a single Mo adatom on Mo(110) with Zn in a quarter of its top layer; RPBE (remark: not checked against measurements; the added element's arrangement is assumed); hopping diffusion barrier in the easiest direction 1.425 eV; barrier for exchange with a surface atom 1.079 eV
isolated Ir_ad on Ru(0001) (biaxial tension, ε = 3%); r²SCAN+rVV10 (remark: not checked against measurements); hopping diffusion barrier in the easiest direction 0.653 eV
single tungsten adatom on copper (111) subjected to 1.5% in-plane biaxial compression; RPBE (remark: not checked against measurements); hopping diffusion barrier in the easiest direction 0.018 eV
single Cu adatom on Ta(110) with 0.25 ML W substituted into the top layer; DFT-PBEsol (remark: not checked against measurements; the added element's arrangement is assumed); hopping diffusion barrier in the easiest direction 0.527 eV
single Si adatom on bare Ti-terminated TiN(111); rev-vdW-DF2 (remark: the same calculation in r2SCAN+rVV10 missed its lab check on barriers; the program warned about an electronic state); hopping diffusion barrier in the easiest direction 0.278 eV
single copper adatom on tungsten (110) subjected to 3% in-plane biaxial compression; r²SCAN+rVV10 (remark: not checked against measurements); hopping diffusion barrier in the easiest direction 0.306 eV
one Co adatom on Co(0001) with substitutional Bi at x = 0.25 in the first atomic layer; r²SCAN+rVV10 (remark: not checked against measurements; the adatom is metastable, as it's lower once it enters or rearranges the surface; the added element's arrangement is assumed); hopping diffusion barrier in the easiest direction 0.473 eV; barrier for exchange with a surface atom 0.588 eV
single copper atom on the (100) face of iridium; r²SCAN+rVV10 (remark: this method missed its lab check on barriers); hopping diffusion barrier in the easiest direction 0.722 eV